## monoclinic ZrMoSe4 (space group Cm, #8), 2D sheet, layer count 2
HSE06+D3(BJ) results
computed band gap: 0.66 eV